Calculated properties

* strontium holmium ruthenium oxide (Sr₂HoRuO₆) [No. 14]: r2SCAN (remark: 4f levels left out) calculated band gap 1.08 eV